DFT results

We ran r²SCAN on La5Rh3Ga2 in I213 and found that its heat of formation is -0.77 eV atom⁻¹.
When Cs2CdZrS4 in No. 70 is calculated with r²SCAN+rVV10, the heat of formation is -1.46 eV atom⁻¹.
When AcI2Br in No. 63 is calculated with r²SCAN+rVV10, the heat of formation is -2.00 eV atom⁻¹.
When FrAuUTe3 in Cmcm is calculated with r²SCAN+rVV10, the heat of formation is -0.94 eV atom⁻¹.
We ran r²SCAN+rVV10 on LaAgTe2 in No. 14 and found that its heat of formation is -1.23 eV atom⁻¹.
We ran r²SCAN on Rb3Sr2PtO6 in No. 12 and found that its heat of formation is -1.73 eV atom⁻¹.
When Ba5Te4S in Immm is calculated with r²SCAN+rVV10, the heat of formation is -2.15 eV atom⁻¹.
When Zr5Co2In4 in Pbam is calculated with r²SCAN, the heat of formation is -0.43 eV atom⁻¹.